HSE06 hybrid DFT run on Ru2Si3 (ruthenium sesquisilicide) [Pbcn, No. 60] finished: calculated minimum direct band gap = 1.09 eV, calculated SOC-corrected band gap = 1.08 eV [expt.: band gap 1.1 eV (300 K)]
HSE06 hybrid DFT run on KLiO [P4/nmm, No. 129] finished: calculated minimum direct band gap = 4.85 eV
HSE06 hybrid DFT run on NaCuP2O6 [C2/c, No. 15] finished: calculated minimum direct band gap = 4.03 eV
r2SCANh run on Ca2BeSb2 [I-42d, No. 122] finished: calculated minimum direct band gap = 1.29 eV, calculated SOC-corrected band gap = 0.71 eV, mass per unit volume = 4.24 g cm⁻³, decomposition energy (negative if stable) = -18 meV/atom
HSE06 hybrid DFT run on NiSnTeO6 [P-31c] finished: calculated minimum direct band gap = 2.31 eV, mass per unit volume = 6.76 g cm⁻³, decomposition energy (negative if stable) = 43 meV/atom
HSE06 hybrid DFT run on NaSiSe2 [P-1, No. 2] finished: calculated minimum direct band gap = 2.69 eV, calculated SOC-corrected band gap = 2.64 eV
HSE06 hybrid DFT run on AgMgBeAlTe4 [P3m1, No. 156] finished: calculated minimum direct band gap = 0.73 eV
HSE06+D3 run on Cd3As2S8 [P-4n2, No. 118] finished: calculated minimum direct band gap = 3.13 eV, calculated SOC-corrected band gap = 3.13 eV, mass per unit volume = 3.85 g cm⁻³, decomposition energy (negative if stable) = 88 meV/atom